VTl₂NaBr₆ (#148) by r2SCAN+U+rVV10 → Tl 6s orbital occupancy per atom 2.0, DOS-weighted average of E − E_VBM over occupied Tl 6s states -3.50 eV, Tl 6p orbital occupancy per atom 0.8, V 3d orbital occupancy per atom 3.4, DOS-weighted average of E − E_VBM over occupied V 3d states -1.78 eV, Br 4p orbital occupancy per atom 5.5
CrCmO₄Cl (#12) by r2SCAN → Cl 3p orbital occupancy per atom 5.4, DOS-weighted average of E − E_VBM over occupied Cl 3p states -1.22 eV, O 2p orbital occupancy per atom 4.6, DOS-weighted average of E − E_VBM over occupied O 2p states -3.20 eV
Pd₉TaSc₂ (#123) by r2SCAN → Sc 3d orbital occupancy per atom 1.7, occupied Sc 3d band centre relative to E_F -2.66 eV, Ta 5d orbital occupancy per atom 3.6, occupied Ta 5d band centre relative to E_F -3.53 eV, Pd 4d orbital occupancy per atom 9.3, occupied Pd 4d band centre relative to E_F -3.12 eV
Y5Sn13 (Immm) by r2SCAN → Y 4d orbital occupancy per atom 2.3, occupied Y 4d band centre relative to E_F -2.30 eV, Sn 5s orbital occupancy per atom 1.4, occupied Sn 5s band centre relative to E_F -7.24 eV, Sn 5p orbital occupancy per atom 2.6, occupied Sn 5p band centre relative to E_F -2.84 eV